When a F(i)^× center in In3PAs2 [P63mc] (relative to the pure elements, supercell of 36 atoms) is calculated with optB88-vdW (remark: doubtful: it includes the strain energy of another functional's geometry), the defect formation energy is -2.44 eV.

We ran TASK on a Hf(Ti) center (site 1 of 2) in Ti4SnC2Se [P-6m2] (1 out of 16) and found that its density of states within about 0.4 eV of the Fermi level is 0.399 states/eV per atom.

When HfSnPtS6 [P312] is calculated with rVV10, the mean electron mass is 0.71 m_e.

When a V(P)^× center (next to 3 Al and 1 Ga) in GaAl3P2As2 [R3m] (32-atom simulation cell) is calculated with DFT-PBEsol, the computed widest gap near the Fermi level is 0.298 eV and the computed gap between filled and empty levels is 0.000 eV.

When Ag2Cu4AsPS8 [Pm] is calculated with MS-PBEl (remark: doubtful: it includes the strain energy of another functional's geometry), the energy of formation is -0.11 eV/atom.

When a Ge(O) center (4-fold site) in perovskite YGaO3 (1 out of 24) is calculated with DFT-HSE06, the lattice constant a is 6.064 Å, the lattice constant b is 7.271 Å, the lattice constant c is 5.502 Å, the mean distance from the doped site to its 4 nearest neighbours is 2.261 Å and the change in volume per atom is 9.548 %.

When the (110) surface of YSc4Ir5 [P4/mmm] (9.1 Å film) is calculated with DFT-r2SCAN, the mean distance to the nearest neighbour is 2.742 Å, the distance between the film's outermost nuclei is 7.504 Å and the shortest distance between two atoms is 2.663 Å.

When a V(F)^× center (3-fold site) in KCd2F5 [Immm] (relative to the pure elements, supercell of 32 atoms) is calculated with DFT-HSE06 (remark: doubtful: it includes the strain energy of another functional's geometry), the defect formation energy is 5.08 eV.